DFT results

crystal & symmetry & case & theory & remark & result \\
\hline
B4 Ir5 La2 & #69 & Ru substitutional on Ir (RuIr) (site 2 of 3), on 1 of 15 sublattice sites & DFT (r2SCAN) & - & density of states within about 0.4 eV of the Fermi level 0.223 states/eV per atom \\
Al1 Ir1 Sc2 & #123 & - & DFT (LDA) & doubtful: it includes the strain energy of another functional's geometry & formation energy -0.75 eV per atom \\
Ir2ZnGa & Fm-3m & In substituting for Ga, 1 in 8 & optB88-vdW & doubtful: it includes the strain energy of another functional's geometry & substitution energy 1.05 eV \\
zinc blende beryllia(110) slab & - & t_film = 5.4 Å & Tersoff (force field) & - & surface energy 0.89 J/m² \\